Simulation summary

At the DD-r²SCANH with spin-orbit coupling level, Ga2La2SrO7 (I4/mmm) shows a DD-r2SCANH minimum direct gap minus fundamental gap of 0.26 eV. At the r²SCAN+rVV10 level, BiAl2SbO6 (Pcc2) shows a total magnetic moment per atom of 0.0 Bohr magnetons per atom. According to r²SCAN+rVV10, CuLiK2Te2 (P-6m2) has a total magnetic moment per atom of 0.0 Bohr magnetons per atom. According to r²SCAN+rVV10, InBa3N (C2/m) has a heat of formation of -0.6 eV/atom. At the r2SCAN level, Ti2W5Ru (P4/mmm) shows a G-modulus of 128 GPa and a Young's modulus E of 331 GPa. At the r2SCAN level, Pt4PrB (P6/mmm) shows a heat of formation of -0.9 eV/atom. According to r2SCAN, K2V4O11 (C2) has a heat of formation of -2.5 eV/atom. According to r2SCAN, Pt2IrB2 (R3m) has a G-modulus of 21.5 GPa and a Young's modulus E of 63 GPa.